First-principles data

Task: estimate the DFT-r2SCAN result for a La–N defect pair (LaHf–NO) in ZrHfO₄ [Pc] (polar o-phase, (001) planes stacked Hf/Zr/Hf/Zr, q = +2, O site with 2 × d(Hf–O) of 2.12–2.24 Å and 2 × d(Zr–O) of 2.15–2.26 Å) (remark: such values missed their lab check, which had only other elements; the frozen core may make Hf's shifts 10 to 20% too large).
Answer: initial-state shift in Hf 4f core-electron binding energy (ΔCEBE) from its perfect-crystal value, for a single atom 2.6 Å from the defect center 0.07 eV

Task: estimate the DFT-r2SCAN result for an Al–Al defect pair (AlSi–AlSi) in zircon-type HfSiO₄ (charge state 0) (remark: such values missed their lab check, which had only other elements; the frozen core may make Hf's shifts 10 to 20% too large).
Answer: initial-state shift in Hf 4f core-electron binding energy (ΔCEBE) from its perfect-crystal value, for a single atom 2.8 Å from the defect center -0.55 eV, initial-state shift in Hf 4f core-electron binding energy (ΔCEBE) from its perfect-crystal value, for a single atom 3.0 Å from the defect center -0.01 eV, initial-state shift in Hf 4f core-electron binding energy (ΔCEBE) from its perfect-crystal value, for a single atom 4.0 Å from the defect center -0.27 eV and initial-state shift in Hf 4f core-electron binding energy (ΔCEBE) from its perfect-crystal value, for a single atom 4.3 Å from the defect center 0.02 eV